Simulation summary

At the DFT-r2SCAN level, TcO3 [Pm-3m] shows a calculated Eg of 0.00 eV.
At the DFT-HSE06 level, chromium jarosite (KCr₃(SO₄)₂(OH)₆) shows a calculated Eg of 4.45 eV.